DFT results

Formula	Symmetry	System	Method	Remark	Principal value of A(⁶⁹Ga) closest to zero [MHz]	Intermediate-magnitude principal value of the ⁶⁹Ga hyperfine tensor [MHz]	Principal value of A(⁶⁹Ga) with the greatest magnitude [MHz]
wurtzite GaN	P6₃mc	Cd-Si pair (Cd_Ga–Si_Ga), charge +1, spin 1/2, about C1 symmetry, nucleus: Ga with 4 N at 1.93 to 1.95 Å, 1.95 Å from the atom with the most spin, the higher in isotropic coupling's size of 2 such	DFT-HSE06	the isotropic part lacks core polarization	-83.7	-87.0	-87.8